First-principles data

We ran PBEsol on VWGe2Si2 (Amm2) and found that its theoretical energy gap is 0.0 eV.
We ran PBE+D3(BJ) on HfZrCl8 (P2) (-1% biaxial strain in the (100) plane) and found that its maximum distance from Cl to its first-shell neighbors is 2.672 Å and its strain component in the direction normal to (100) is 0.605 %.
We ran PBEsol on Pb3ZrTi2O9 (Cmmm) (at 2.5 GPa) and found that its electron band mass is 0.67 m_0.
When rock-salt LaSe (Fm-3m) (at 3 GPa) is calculated with rev-vdW-DF2, the mean density of states in a window of roughly ±0.2 eV centred on EF is 0.510 states/eV per atom and the average Fermi velocity is 8.300 10⁵ m/s.
When fcc Fe (Fm-3m) is calculated with PBE (remark: not the ground state), the second-order elastic constant C12 is 148.7 GPa, the second-order elastic constant C44 is 184.3 GPa, the largest single-site spin moment (m_max) is 1.003 μB, the νH is 0.228, the longitudinal wave velocity of the polycrystalline aggregate is 6.738 km s⁻¹ and the aggregate shear-wave velocity VS is 4.002 km s⁻¹. In experiments on Fe (Fm-3m), the C12 is 122 GPa (fcc, 1428 K), the C44 is 77 GPa (fcc, 1428 K) and the ordered moment is 0.7 μB (fcc, for Fe, metastable fcc phase). In experiments on Fe (Im-3m), the Poisson's ratio is 0.293 (293 K, soft) and the transverse speed of sound is 3.26 km/s. In experiments on Fe (phase not stated), the longitudinal speed of sound is 5950 m/s (polycrystal, 293 K, isotropic, unbounded solid).
We ran SevenNet-0 (machine-learned potential) on GaFe3O6 (R3) and found that its V/N is 10 Å^3/atom.
When Sn2SSe (Cm) is calculated with rev-vdW-DF2, the V/N is 26 Å^3/atom.
When Mo4S7Se (Pm) (-4.5% biaxial strain in the (001) plane) is calculated with HSE06@PBE, the theoretical direct band gap is 1.471 eV.
When Sn4Hf3GeN8 (Pm) (+1% biaxial strain in the (100) plane, other dimensions held) is calculated with LDA, the electron band mass is 0.50 m_0.
We ran r2SCAN on Mn2ZrWO8 (Amm2) (remark: doubtful: it includes the strain energy of another functional's geometry) and found that its E_form is -2.3 eV/atom.
When HfZrCN (P-6m2) (-3% biaxial strain in the (0001) plane) is calculated with AM05, the DOS at EF is 0.252 states/eV per atom, the E_strained − E_unstrained is 41.96 meV per atom and the average in-plane stress (σxx + σyy)/2 (tensile > 0) is -19.24 GPa.
We ran PBE on Na2AuP (Cmcm) and found that its V/N is 22 Å^3/atom.
When TiWCo6 (P4/mmm) (+2.25% biaxial strain in the (001) plane) is calculated with PBE, the theoretical energy gap is 0.0 eV.
When CdGe4Se2Te3 (I4mm) is calculated with LDA, the V/N is 25 Å^3/atom.
We ran optB88-vdW on YSc2InN4 (I4/mmm) and found that its theoretical energy gap is 0.7 eV.
When Al3Zn (Pm-3m) is calculated with PBE, the mean density of states in a window of roughly ±0.2 eV centred on EF is 0.372 states/eV per atom and the average Fermi velocity is 14.42 10⁵ m/s.
We ran PBE+U on CsRbMnF4 (Pna2_1) and found that its E_form is -3.0 eV/atom.
We ran PBEsol on Fe3Co3PtNi5 (Pm) (-1.2% uniaxial strain along [001]) and found that its V/N is 11 Å^3/atom.
We ran rVV10 on WTaSe4 (P-3m1) (on the lattice of WTaS4) and found that its average distance from each atom to its closest neighbor is 2.561 Å and its average Se-site bond length (3 nearest neighbors) is 2.561 Å.
We ran PBE on Sc2InAl2N5 (R-3m) (+2% uniaxial strain along [0001]) and found that its theoretical energy gap is 1.4 eV.
When Sc7AlN8 (C2/m) is calculated with MACE-MPA-0 (machine-learned potential), the V/N is 11 Å^3/atom.
We ran WC on an atomically thin sheet of WTe2 (+1% biaxial strain in its plane) and found that its electron affinity is 3.8 eV.
We ran PET-MAD-S 1.6+D3(BJ) (machine-learned potential) on CdHgS2 (P3m1) (P3m1 order with 33% unlike pairs) and found that its E_form is -0.6 eV/atom.
We ran PBE on 21R-SiC (R3m) (+1.2% biaxial strain in the (0001) plane) and found that its electron band mass is 0.44 m_0. Experiment gives unstrained SiC (6H, P63mc) an electron mass of 0.61 m_e.
We ran PBEsol on Ba2AgSb (Fm-3m) (+3% biaxial strain in the (001) plane, other dimensions held) (remark: doubtful) and found that its E_strained − E_unstrained is 14.43 meV per atom.
We ran LDA on MoReS2Se2 (P-6m2) (+1.5% biaxial strain in the (0001) plane) and found that its mean density of states in a window of roughly ±0.2 eV centred on EF is 0.598 states/eV per atom.
We ran MACE-MPA-0 (machine-learned potential) on MgSnGe2Sb4 (Cm) (+1.5% uniaxial strain along [010]) and found that its E_strained − E_unstrained is 1.128 meV per atom and its σ (uniaxial, tension positive) is 0.877 GPa.
We ran LDA on TaNbMo2Al12 (Pmmm) (remark: doubtful: it includes the strain energy of another functional's geometry) and found that its E_form is -0.3 eV/atom.
When In2PSb (P-4m2) is calculated with LDA, the VRH shear modulus G is 25.20 GPa, the polycrystalline Young's modulus (Hill) is 65.81 GPa, the second-order elastic constant C11 is 94.81 GPa, the second-order elastic constant C12 is 30.59 GPa, the second-order elastic constant C13 is 44.93 GPa and the second-order elastic constant C33 is 77.83 GPa.
When In3GaP4 (P-43m) (on the lattice of In3GaAs4) is calculated with PET-OMat-S (machine-learned potential), the compression modulus is 32 GPa.
When Sn3N4 (I-43d) is calculated with LDA, the electron band mass is 0.10 m_0.
When PbSi5N8 (R-3m) (+3% biaxial strain in the (0001) plane) is calculated with PBEsol (remark: doubtful), the average ε∞ is 6.596.